Crystal	Case	Functional	r(Hf–I) of the scissile bond [Å]	Mayer bond order of the reaction's scissile Hf–I bond	r(Ti–Cl) of the scissile bond [Å]	Mayer bond order of the reaction's scissile Ti–Cl bond	Hf–Cl distance (bond formed in the reaction) [Å]	Hf-Cl MBO (bond formed on reaction)
the transition state of the gas-phase ligand exchange HfI4 + TiCl4 → HfClI3 + TiCl3I	singlet path, step 2 of 2	ωB97X-D3(BJ)	3.19	0.28	4.15	0.00	2.33	1.13